gaseous SnOBr2⁺, doublet, cation of: dibromooxotin; ωB97X-D3(BJ); harmonic wavenumber of normal mode 1 of 6 in order of increasing frequency 69 cm^-1; harmonic wavenumber of normal mode 2 of 6 in order of increasing frequency 109 cm^-1; harmonic wavenumber of normal mode 3 of 6 in order of increasing frequency 118 cm^-1; harmonic wavenumber of normal mode 4 of 6 in order of increasing frequency 280 cm^-1; harmonic wavenumber of normal mode 5 of 6 in order of increasing frequency 358 cm^-1; harmonic wavenumber of normal mode 6 of 6 in order of increasing frequency 680 cm^-1
O-site N dopant in amorphous InGaZnO (In/Ga/Zn = 5/1/6), original local environment of the O site: 2 In at 2.03 and 2.09 Å, 2 Zn at 2.05 and 2.44 Å; HISS (remark: a learned potential made the glass; not checked against measurements, and a related check on crystals missed; one site in one model); energy change on filling the oxygen vacancy from ½N2 (charge 0 before and -1 after, Fermi level at the conduction band edge, negative if favourable) 1.41 eV; energy change on filling the oxygen vacancy from ½N2 (charge +2 before and -1 after, Fermi level at the conduction band edge, negative if favourable) 0.67 eV
amorphous Al2O3 bearing 7.2 fluorine atoms per square nanometer, HfCl4 adsorbed, slab cell with a surface area of 1.11 nm²; r2SCAN+rVV10 (remark: not checked against measurements; includes a rearrangement of the surface; one patch of a glass that a learned potential made; the slab has a lower form); E_ads of the molecule (negative = bound) -1.58 eV
anatase TiO2 in I41/amd, Cu on Ti's site, charge +2, spin 5/2, about Cs symmetry, nucleus: Ti with 6 O at 1.83 to 2.32 Å, 3.33 Å from the atom with the most spin; HSE (remark: hardly checked against measurements for such a metal; a lower, rearranged state exists); ⁴⁷Ti principal hyperfine coupling constant (smallest in magnitude) 1.24 MHz; principal value of A(⁴⁷Ti) with the second-largest magnitude 1.33 MHz; principal value of A(⁴⁷Ti) with the largest magnitude 1.46 MHz; a_iso^core(⁴⁷Ti) -0.36 MHz
[1-210]-tilt (50-51) symmetric grain boundary in hexagonal close-packed ruthenium; RPBE (remark: not checked against measurements); separation energy 4.23 J/m^2
diamond (C), Br_C, charge state +1, free-carrier scattering neglected, defect concentration 1 × 10²⁰ cm⁻³; PBEsol (partly with r2SCAN force constants) + T-matrix and Boltzmann transport (remark: the same calculation in r2SCAN missed its lab check on dopants that give free carriers; from a small supercell, whose images affect the defect strongly; the force constants are rough); mean phonon-defect scattering rate τ⁻¹ at 4 THz from the mass perturbation VM alone 2.1 ns⁻¹; mean phonon-defect scattering rate τ⁻¹ at 6 THz from the mass perturbation VM alone 21 ns⁻¹; mean phonon-defect scattering rate τ⁻¹ at 8 THz from the mass perturbation VM alone 260 ns⁻¹; mean phonon-defect scattering rate τ⁻¹ at 12 THz from the mass perturbation VM alone 170 ns⁻¹; mean phonon-defect scattering rate τ⁻¹ at 16 THz from the mass perturbation VM alone 68 ns⁻¹; mean phonon-defect scattering rate τ⁻¹ at 24 THz from the mass perturbation VM alone 79 ns⁻¹
β-PbF2(111) surface, reaction Pb* + 2 F* + CH3OH(g) → Pb vacancy + PbF(OCH3)(g) + HF(g) at a top Pb atom (originally bonded to 7 F), A = 1.35 nm² per surface cell; rev-vdW-DF2//r2SCAN+rVV10 (remark: r2SCAN+rVV10 missed its lab check on which materials etch; the vacancy's form may be peculiar to r2SCAN+rVV10); overall reaction energy per atom removed 3.71 eV
silicon adatom on nickel (111); transition-state theory on RPBE (remark: the same calculation in r2SCAN+rVV10 missed its lab check on barriers; only a scale, as the barrier is under 3 kT); hop frequency per pathway in the easiest direction at 250 °C 3.3e+11 s⁻¹; hop frequency per pathway in the easiest direction at 400 °C 5.7e+11 s⁻¹
beta-Si3N4, Pt_i, charge state -1, total spin S = 1/2, approx. point group C3h; PBEsol on HSE06 geometries (remark: this charge is never the stable one); total nitrogen spin population 0.51 electrons; total platinum spin population 0.35 electrons; total silicon spin population 0.13 electrons
surface reaction CH2C(O)CHC(ads) + O(ads) → CHC(O)CHC(ads) + OH(ads) on Mo(110); RPBE//rev-vdW-DF2; Ea relative to separately adsorbed reactants 1.69 eV
vapor-phase elimination of atomic F from CF3I to give CF2I; PBE0-D3(BJ)//ωB97X-D3(BJ) (remark: not checked against measurements); BDE at 0 K 4.98 eV
Cl on the Al site at the Σ3 (111)[1-10] symmetric tilt grain boundary of CsCl-type NiAl, 1.76 solute atoms/nm²; r2SCAN + Landauer transport (remark: this method missed its lab check on pure metals' clean boundaries; may not be converged); RA_doped − RA_clean 0.447 fΩ m²; RA 1.15 fΩ m²; average reflection probability R 55.3 %; areal Landauer conductance 0.4827 ×10¹⁵ S/m²